We ran r2SCAN+rVV10 on Sr<sub>5</sub>As<sub>2</sub>OSe (Cmc2<sub>1</sub>, orthorhombic) and found that its 1D u<sub>rms</sub>(Sr) at 0 K is 0.045 angstrom, its 1D u<sub>rms</sub>(As) at 0 K is 0.046 angstrom, its 1D u<sub>rms</sub>(O) at 0 K is 0.065 angstrom and its 1D u<sub>rms</sub>(Se) at 0 K is 0.045 angstrom.
We ran r²SCAN on LaFeRuP<sub>2</sub> (I-4m2, tetragonal) and found that its universal anisotropy index A^U is 1.6.
We ran HSE06 + SOC on holes in full-Heusler Fe<sub>2</sub>TiSi and found that its S (300 K, doping 1e+18 cm⁻³) is 518 μV/K, its S (300 K, doping 1e+19 cm⁻³) is 323 μV/K, its S (300 K, doping 1e+20 cm⁻³) is 148 μV/K and its S (300 K, doping 1e+21 cm⁻³) is 41 μV/K.
We ran r2SCAN+rVV10 on MgCdSe<sub>2</sub> (P3m1, trigonal) and found that its 1D u<sub>rms</sub>(Mg) at 298 K is 0.132 angstrom, its 1D u<sub>rms</sub>(Cd) at 298 K is 0.145 angstrom and its 1D u<sub>rms</sub>(Se) at 298 K is 0.126 angstrom.
When NaMnO<sub>2</sub> (Pmmn, orthorhombic) is calculated with r2SCAN + SOC, the orbital magnetic moment of manganese with spins along [0.09 1 0] is -0.018 μ_B and the Mn orbital moment for magnetization along the c axis is 0.000 μ_B.
We ran r2SCAN + SOC on V<sub>3</sub>Mn<sub>2</sub>Fe (P4/mmm, tetragonal) and found that its Mn orbital moment for magnetization along the c axis is 0.010 μ_B, its Fe orbital moment for magnetization along the c axis is 0.042 μ_B, its Mn orbital moment for magnetization along the a axis is 0.011 μ_B and its Fe orbital moment for magnetization along the a axis is 0.041 μ_B.
When Li<sub>2</sub>AgNpSe<sub>4</sub> (P2/m, monoclinic) is calculated with r²SCAN, the heat of formation is -1.15 eV/atom.
When Sc5TiCo6 (Cmmm) is calculated with r2SCAN + SOC, the MCA constant is 0.0051 MJ/m³ and the E<sub>MCA</sub> is 0.0008 meV per magnetic atom.
When WFeRh<sub>2</sub> (P4/mmm, tetragonal) is calculated with r2SCAN + SOC, the MCA constant is 1.86 MJ/m³, the E<sub>MCA</sub> is 0.64 meV per magnetic atom, the μ₀H_a is 11 T, the hardness parameter κ is 3.72 and the theoretical maximum energy product is 34 kJ/m³.
We ran HSE06 + SOC on Bi<sub>4</sub>Te<sub>5</sub>S (Cm, monoclinic) and found that its undoped Seebeck coefficient along the best-conducting direction at 900 K is -20 μV/K and its intrinsic Seebeck coefficient along the second most conductive axis at 900 K is -36 μV/K.
We ran r2SCAN + SOC on Sc<sub>4</sub>FeCo (P4/mmm, tetragonal) and found that its Fe orbital moment for magnetization along the c axis is 0.048 μ_B and its Fe orbital moment for magnetization along the a axis is 0.050 μ_B.
We ran r2SCAN+rVV10 on the 197Au Mössbauer spectrum of K<sub>2</sub>AuSbBr<sub>6</sub> (P1, triclinic) and found that its Au Mössbauer ΔE<sub>Q</sub> is -3.73 mm/s, its electric field gradient V<sub>zz</sub> at Au is -34.9 ×10²¹ V/m² and its EFG asymmetry parameter η at the Au site is 0.23.
We ran r²SCAN on Au<sub>2</sub>AlSn (R-3m, rhombohedral) and found that its electric field gradient V<sub>zz</sub> at Au is -17.6 ×10²¹ V/m², its EFG asymmetry parameter η at the Au site is 0.00, its abs(C<sub>Q</sub>) for Au is 233 MHz and its maximum gold nuclear quadrupole resonance (NQR) frequency is 117 MHz.
When HfTiIr6 (P4/mmm) is calculated with r²SCAN, the electric field gradient V<sub>zz</sub> at Hf is 0.53 ×10²¹ V/m², the abs(C<sub>Q</sub>) for Hf is 43.1 MHz and the maximum hafnium nuclear quadrupole resonance (NQR) frequency is 9.24 MHz.
We ran HSE06 + SOC on holes in CuAuTeSe<sub>3</sub> (P2<sub>1</sub>/m, monoclinic) and found that its maximum PF/τ at 600 K is 19 ×10¹⁰ W/(m K² s) and its maximum PF/τ at 900 K is 34 ×10¹⁰ W/(m K² s).
When Ca3Ir4Ge13 (Pm-3n) is calculated with r²SCAN, the electric field gradient V<sub>zz</sub> at Ir is 8.86 ×10²¹ V/m² and the EFG asymmetry parameter η at the Ir site is 0.00.
When Ba<sub>3</sub>Sr<sub>3</sub>NbO<sub>8</sub> (R-3m, rhombohedral) is calculated with r²SCAN, the abs(C<sub>Q</sub>) for Sr is 70.1 MHz, the maximum strontium nuclear quadrupole resonance (NQR) frequency is 11.7 MHz, the electric field gradient V<sub>zz</sub> at Nb is 1.76 ×10²¹ V/m², the EFG asymmetry parameter η at the Nb site is 0.00, the abs(C<sub>Q</sub>) for Nb is 13.6 MHz and the maximum niobium nuclear quadrupole resonance (NQR) frequency is 2.27 MHz.
When Cu substituting for Si in glassy O<sub>66.67</sub>Si<sub>33.33</sub> is calculated with HSE06 (remark: this method missed its lab check; a learned potential made the glass; HSE06 spreads holes too much in silica), the standard deviation of the site distribution of vertical levels for the 0 to -1 transition, referenced to the valence band top is 1.44 eV, the standard deviation of the site distribution of vertical levels for the -1 to 0 transition, referenced to the valence band top is 0.05 eV, the standard deviation of the site distribution of vertical levels for the -1 to -2 transition, referenced to the valence band top is 0.30 eV and the standard deviation of the site distribution of vertical levels for the -2 to -1 transition, referenced to the valence band top is 0.12 eV.
When Co2MnGe (Fm-3m) is calculated with r²SCAN, the redness (a*) is -2.
We ran r²SCAN on NiRh2Ir (C2/m) (remark: With all its spins parallel, the crystal lies 10 meV per spin above this order in r2SCAN, which is far less than in the model. So its spins don't follow the model, and none of these values can be relied on) and found that its paramagnetic Curie–Weiss temperature is -23 K.
We ran r2SCAN+rVV10 on the 197Au Mössbauer spectrum of Ba<sub>4</sub>AuSe<sub>3</sub> (Pmmm, orthorhombic) and found that its Au Mössbauer ΔE<sub>Q</sub> is -1.48 mm/s, its electric field gradient V<sub>zz</sub> at Au is -13.4 ×10²¹ V/m² and its EFG asymmetry parameter η at the Au site is 0.52.
We ran r2SCAN+rVV10 on Bi(0001) on CeO2(111) (fluorite structure) (remark: this method failed a lab check: a work of adhesion's change between two substrates) and found that its contact angle is 57 °.
We ran r2SCAN with HSE06's shift on glassy In<sub>9</sub>Se<sub>91</sub> (at.%) and found that its calculated optical gap E<sub>opt</sub> from Tauc extrapolation is 1.446 eV and its RI at 1550 nm is 2.680.
When the C(100) [Fd-3m]/Pb<sub>2</sub>ZrTiO<sub>6</sub>(110) [I4mm] [perovskite (100)] interface is calculated with r2SCAN+rVV10, the interface dipole potential is 1.99 eV.
When the 193Ir Mössbauer spectrum of Ti<sub>3</sub>MoIr (Cmcm, orthorhombic) is calculated with r²SCAN, the Ir Mössbauer ΔE<sub>Q</sub> is 0.42 mm/s, the electric field gradient V<sub>zz</sub> at Ir is 2.71 ×10²¹ V/m² and the EFG asymmetry parameter η at the Ir site is 0.29.
We ran r²SCAN on Y<sub>2</sub>MnFeGe<sub>2</sub>C (Cm, monoclinic) and found that its paramagnetic Curie–Weiss temperature is -802 K.
We ran HSE06 on interstitial Ga in La3GaO6 (Cmc21) (remark: further charges may be stable) and found that its (-/+) transition level above the valence band is 4.09 eV, its (-/+) transition level below the conduction band is 1.39 eV, its (2-/-) double acceptor level above the valence band is 4.26 eV and its (2-/-) double acceptor level below the conduction band is 1.22 eV.
We ran r²SCAN on K<sub>4</sub>Rh<sub>3</sub>IrS<sub>8</sub> (R-3m, rhombohedral) and found that its electric field gradient V<sub>zz</sub> at Ir is 8.75 ×10²¹ V/m², its EFG asymmetry parameter η at the Ir site is 0.00, its abs(C<sub>Q</sub>) for Ir is 173 MHz and its maximum iridium nuclear quadrupole resonance (NQR) frequency is 86.3 MHz.
We ran r2SCAN + SOC on La2CoPdN (P4/mmm) and found that its La orbital moment for magnetization along the c axis is -0.003 μ_B, its N orbital moment for magnetization along the c axis is -0.002 μ_B, its La orbital moment for magnetization along the a axis is -0.001 μ_B and its N orbital moment for magnetization along the a axis is 0.002 μ_B.
When C20H14I2N4O2 (P-1) is calculated with r2SCAN+rVV10 shifted to the HSE06 gap, the Abbe coefficient is 9.4.
We ran r²SCAN on Ba<sub>8</sub>SrAu<sub>5</sub> (C2/m, monoclinic) and found that its maximum strontium nuclear quadrupole resonance (NQR) frequency is 0.998 MHz.
We ran r²SCAN on Hf<sub>2</sub>AuAl<sub>2</sub> (P4/mbm, tetragonal) and found that its EFG asymmetry parameter η at the Hf site is 0.01, its electric field gradient V<sub>zz</sub> at Au is -2.86 ×10²¹ V/m² and its EFG asymmetry parameter η at the Au site is 0.00.